First-principles data

Task: estimate the PBEsol+SOC result for tetragonal LuMn₂Sn₂ in I4/mmm (remark: not the ground state).
Answer: calculated Eg 0.00 eV

Task: estimate the r2SCAN0 result for orthorhombic CLiN in Pnma (+2.4% shear strain between [001] and [010]).
Answer: calculated Eg 8.45 eV

Q: What does HSE12s give for Ta5C3As2 in R-3m (on the lattice of Ta5C3P2)?
A: The calculated Eg is 0.00 eV.

Task: estimate the HSE06 result for trigonal Hf₃O in P3̄1c.
Answer: calculated Eg 0.00 eV

Q: What does HSE06 give for tetragonal FeMn₃Pd₄ in P4/mmm (remark: not the ground state)?
A: The calculated Eg is 0.00 eV.

Q: What does HSE06+D3 give for C6H6N2O4S in Cc?
A: The calculated Eg is 3.93 eV.

Q: What does PBEsol give for rhombohedral BiCdGaSe in R3m?
A: The calculated Eg is 0.00 eV.

Q: What does HSE06 give for orthorhombic Cd₃Hg₂Se₄Te in Imm2 (+2% biaxial strain in the (100) plane, other dimensions held)?
A: The calculated Eg is 0.51 eV.

Q: What does HSE06 give for rhombohedral BiCl₆Li₂Tl in R3̄ (at 0.5 GPa)?
A: The calculated Eg is 4.21 eV.

Task: estimate the WC result for orthorhombic GaSi₃Sr₄ in Pmm2.
Answer: calculated Eg 0.00 eV

Task: estimate the vdW-DF-cx result for tetragonal Ca₃N₆W₂ in I4/mmm.
Answer: calculated Eg 0.00 eV

Task: estimate the r2SCAN+SOC result for LaPdZn in Pnma (-2% uniaxial strain along [001]).
Answer: calculated Eg 0.00 eV

Task: estimate the PBEsol result for tetragonal PbTe₂ in I4/mcm.
Answer: calculated Eg 0.00 eV

Task: estimate the HSE06 result for orthorhombic As₂B₂In₅P₅ in Imm2.
Answer: calculated Eg 0.53 eV

Q: What does PBEsol give for cubic O₁₂ReU₃ in Im3̄m (+2.25% biaxial strain in the (110) plane, other dimensions held) (remark: doubtful)?
A: The calculated Eg is 0.00 eV.

Q: What does HSE06 give for orthorhombic Cu₂Lu₂PbSe₆Sr in Amm2?
A: The calculated Eg is 2.17 eV.